First-principles data

transition-state theory on optB88-vdW//r2SCAN+rVV10 gives the reaction [C6H6N]* + HfCp(OMe)3 → OMe* + [C6H6N]Hf(C5H5)(OMe)2 (HfCp(OMe)3 = (cyclopentadienyl)trimethoxohafnium) at a full inhibitor layer of aniline (bound by aniline + OH* → C6H6N* + H2O; 4.2 per nm²), less one molecule per cell, on amorphous HfO2 film surface with an areal OH density of 6.7/nm² (1.19 nm² cell, gas at 10 Pa) (remark: not checked against measurements; from a constrained structure, not a true saddle; one patch of a glass that a learned potential made; the products lie above the transition state; with estimated vibrations) a log10 of the rate constant of the reaction from the adsorbed state in s⁻¹ (250 °C) of -4.0.
transition-state theory on optB88-vdW//r2SCAN+rVV10 gives the reaction [C2H3O2]* + Ru(acac)3 → acac* + [C2H3O2]Ru(acac)2 (Ru(acac)3 = tris(acetylacetonato)ruthenium) at a full inhibitor layer of acetic acid (bound by AcOH + OH* → C2H3O2* + H2O; 3.4 per nm²), less one molecule per cell, on amorphous SiO2 film surface with an areal OH density of 4.1/nm² (1.45 nm² cell, gas at 10 Pa) (remark: not checked against measurements; crowded by its periodic images; one patch of a glass that a learned potential made; the slab has a lower form; with estimated vibrations) a log10 of the rate constant of the reaction from the adsorbed state in s⁻¹ (250 °C) of -10.6.
transition-state theory on optB88-vdW//r2SCAN+rVV10 predicts that the reaction [C9H15N2]* + HfCl4 → Cl* + [C9H15N2]HfCl3* at a full inhibitor layer of 1,3-diisopropylimidazol-2-ylidene (bound by IiPr → C9H15N2* + ½ H2; 1.9 per nm²) on clean (0001) facet of Ru (1.57 nm² cell, gas at 10 Pa) (remark: not checked against measurements; with estimated vibrations) has a log10 of the rate constant of the reaction from the adsorbed state in s⁻¹ (250 °C) of -9.5.
transition-state theory on optB88-vdW//r2SCAN+rVV10 gives the reaction HfCp(NMe2)3 → Hf(C5H5)(NMe2)2* + NMe2* (HfCp(NMe2)3 = (cyclopentadienyl)tris(dimethylamido)hafnium) at a full inhibitor layer of butyltrihydroxysilane (bound by Si(nBu)(OH)3 → SiC4H11O3* + ½ H2; 5.4 per nm²), less one molecule per cell, on bare W(110) (1.48 nm² cell, gas at 10 Pa) (remark: not checked against measurements; from a constrained structure, not a true saddle; the reference layer relaxed to a lower form; with estimated vibrations) a log10 of the rate constant of the reaction from the adsorbed state in s⁻¹ (250 °C) of -79.2.
transition-state theory on rev-vdW-DF2//r2SCAN+rVV10 predicts that the reaction Mo(cht)(CO)3 → C10H7MoO3* + H* (by C-H scission, on the surface's metal atoms; Mo(cht)(CO)3 = tricarbonyl(cycloheptatriene)molybdenum) at a full inhibitor layer of bis(dimethylamino)dimethylsilane (bound by SiMe2(NMe2)2 → SiC4H12N* + C2H6N*; 1.1 per nm²), less one molecule per cell, on clean (100) surface of TiN (1.78 nm² cell, gas at 10 Pa) (remark: not checked against measurements; with estimated vibrations) has a log10 of the rate constant of the reaction from the adsorbed state in s⁻¹ (250 °C) of -0.2.
transition-state theory on optB88-vdW//r2SCAN+rVV10 gives the reaction O-[C3H9Si]* + WOCl4 → O-WOCl3* + [C3H9Si]Cl at a full inhibitor layer of (dimethylamino)trimethylsilane (bound by SiMe3(NMe2) + H* → SiC3H9* + C2H7N; 2.7 per nm²), less one molecule per cell, on amorphous Al2O3 film surface with an areal OH density of 7.2/nm² (1.11 nm² cell, gas at 10 Pa) (remark: not checked against measurements; one patch of a glass that a learned potential made; the slab has a lower form; with estimated vibrations) a log10 of the rate constant of the reaction from the adsorbed state in s⁻¹ (400 °C) of 2.9.
transition-state theory on rev-vdW-DF2//r2SCAN+rVV10 gives the reaction Si-H* + Hf(NMe2)4 → Si-NMe2* + HfH(NMe2)3 (Hf(NMe2)4 = tetrakis(dimethylamido)hafnium) on β-Si3N4(0001) with a mixed termination of Si-H at 6.0 nm⁻² and NH at 6.0 nm⁻² (1.50 nm² cell, gas at 10 Pa) (remark: this method missed its lab check on sticking probabilities; with estimated vibrations) a log10 of the rate constant of the reaction from the adsorbed state in s⁻¹ (250 °C) of -2.6.
transition-state theory on optB88-vdW//r2SCAN+rVV10 gives the reaction MoO2Cl2 → MoO2Cl* + Cl* at a full inhibitor layer of octylphosphonic acid (bound by OctPO3H2 → PC8H18O3* + ½ H2; 5.9 per nm²) on clean (110) facet of Mo (1.54 nm² cell, gas at 10 Pa) (remark: not checked against measurements; from a constrained structure, not a true saddle; its electronic state is in doubt; the inhibitors move aside, over an unknown barrier; the top may be a constrained point on the way into the layer; with estimated vibrations) a log10 of the rate constant of the reaction from the adsorbed state in s⁻¹ (400 °C) of -40.4.
transition-state theory on optB88-vdW//r2SCAN+rVV10 gives the reaction [C4H9S]* + Ru(chd)(CO)3 → [C4H9S]Ru(chd)(CO)2* + CO (Ru(chd)(CO)3 = tricarbonyl(1,3-cyclohexadiene)ruthenium) at a full inhibitor layer of butanethiol (bound by BuSH → C4H9S* + ½ H2; 6.1 per nm²) on bare Cu(111) (1.48 nm² cell, gas at 10 Pa) (remark: not checked against measurements; from a constrained structure, not a true saddle; with estimated vibrations) a log10 of the rate constant of the reaction from the adsorbed state in s⁻¹ (250 °C) of -57.4.